{"compound": "copper", "space_group": "Fm-3m", "system": "adsorbed atomic Se on the (111) surface, non-reconstructed (332) vicinal, 11.7 Å terraces separated by close-packed type-B steps with triangular microfacets, Se atoms 7.6 Å apart along the step, each binding 2 step-edge, 1 step-bottom and 2 terrace Cu", "method": "GGA-PBEsol", "remark": "converged only to about 0.04 eV", "work function change relative to the clean surface [eV]": 0.10}